Simulation summary

According to PW91, a (010) slab of GaAl3PSb3 (Cm) (6.3 Å film) has an electron affinity of 4.83 eV. At the PBE level, InGa3O6 (R3) shows a formation energy of -1.71 eV per atom. According to r2SCAN, SrHfSi3O9 (P-6c2) has a hole mass (harmonic mean over directions) of 2.830 m_e. At the PBEsol level, a (001) slab of HfSnO4 (P21/c) (10.8 Å film) shows an electron affinity of 4.54 eV.